Ag2SeO4 [Pnma] | DFT (r2SCAN) | calculated Eg^dir: 0.89 eV